First-principles data

r2SCAN ΔSCF on r2SCAN+rVV10 geometries predicts that a C atom (in a molecule with no bond to the surface; bonded to 3 H and Si; one of 6 alike) of intact adsorbed SiMe3(NHSiMe3) on amorphous Si3N4 with 4.3 NH2 and 4.3 NH per nm² (coverage 0.86 per nm²) (remark: not checked against measurements; one small patch, and a learned potential made the glass; the surface is metastable, as it has a lower form) has a core-level C 1s binding-energy shift (relative to C bonded to 3 H and Si in gaseous SiMe3(NHSiMe3)) of -1.32 eV, an initial-state part of the C 1s shift (relative to C bonded to 3 H and Si in gaseous SiMe3(NHSiMe3)) of -0.55 eV and a final-state (screening) part of the C 1s shift (relative to C bonded to 3 H and Si in gaseous SiMe3(NHSiMe3)) of -0.77 eV.
HSE06 ΔSCF on r2SCAN+rVV10 geometries predicts that a C atom (in C8H19HfN2O2; bonded to 2 H, N and C; one of 2 alike) of the adsorbed product of the step O-Hf(NEtMe)3* + AcOH → O-Hf(NEtMe)2(OAc)* + HNEtMe (earlier: Hf(NEtMe)4 binds at O-H and loses NEtMe as HNEtMe) on silanol-terminated SiO2 (α-cristobalite, (101) face) with 4.9 single ≡Si–OH sites per nm² (adsorption density 0.61 nm⁻²) (remark: not checked against measurements; the product may have lower forms) has a C 1s chemical shift referenced to the carbon atom bonded to 2 H, N and C in the free tetrakis(ethylmethylamido)hafnium molecule of -0.26 eV.
r2SCAN ΔSCF gives interstitial N next to interstitial N in 4H-SiC (space group P63mc) (4H polytype, charge -2, on the C site with 4 Si at 1.88 to 1.90 Å, atom: C with 2 N at 1.44 Å and 2 Si at 1.82 Å, 1.4 Å from the defect) (remark: such values missed their lab check) a C 1s binding energy shift with respect to the corresponding site in the pristine bulk of 0.45 eV, a C 1s core-level shift with respect to the site-averaged pristine bulk value of 0.43 eV, an initial-state contribution to the C 1s core-level shift relative to the same site in the perfect crystal of 0.13 eV and a screening contribution to the C 1s binding-energy shift with respect to the corresponding site in the pristine crystal of 0.32 eV.